formula, system, method, remark, core-level Ga 2p binding-energy shift (relative to its element's mean in the defect-free film) [eV]
"a-InGaZnO4 (low density, 4.75 g/cc)", "Ga atom (with a share of the trapped electrons; neighbours O at 1.77, 1.89, 1.90 and 1.92 Å; nearest metal Ga at 2.70 Å; 2.16 Å from the defect) at an O vacancy (charge 0; the missing O was bonded to 1 In, 2 Ga and 1 Zn; nearest metals Ga at 1.6 Å, In at 2.1 Å, Ga at 2.2 Å, Zn at 2.5 Å and Ga at 2.9 Å)", LAK ΔSCF on r²SCAN geometries, not checked against measurements; a learned potential made the glass, -0.42
am-Ga2O3, "Ga atom (neighbours O at 1.82, 1.84, 1.86 and 1.91 Å; nearest metal Ga at 2.97 Å; 2.85 Å from the defect) at an O vacancy (charge +2; the missing O was bonded to 3 Ga; nearest metals Ga at 2.6 Å, Ga at 2.8 Å, Ga at 2.8 Å, Ga at 3.0 Å and Ga at 3.2 Å)", r²SCAN ΔSCF, "not checked against measurements; a learned potential made the glass; without the cell's charged background, about 0.2 eV higher per unit of positive charge", 0.60